Computed values

Compound	Symmetry	Case	Theory	Result
Cd2SSe	I212121	+1% biaxial strain in the (001) plane	Stillinger-Weber (force field)	volume per atom 26.5 Å³ per atom
Al4Se3S	#156	(0001) in-plane biaxial strain of -3%	MACE-MPA-0+D3(BJ) (machine-learned potential)	strain energy Es 18.58 meV/atom; ⟨σ∥⟩ (tension positive) -4.387 GPa